formula & system & method & remark & ¹⁷O QCC (C_Q) [MHz] & η (EFG) \\
\hline
amorphous InGaZnO4 (cooled at 270 K/ps) & O atom (of a hydroxyl; neighbours Zn at 2.04 Å (which has 4 O), Zn at 2.08 Å (4 O), Ga at 2.17 Å (3 O); H at 0.979 Å; 0.98 Å from the defect) at interstitial H (charge -1; as a hydroxyl; nearest metals Zn at 2.4 Å, Zn at 2.5 Å, Ga at 2.5 Å, Zn at 2.9 Å and Zn at 3.1 Å) & DFT (r2SCAN) & such values missed their lab check; a learned potential made the glass; metals trap two of the electrons, and in HSE06 such forms are almost never as stable as charge +1 & -5.33 & 0.78 \\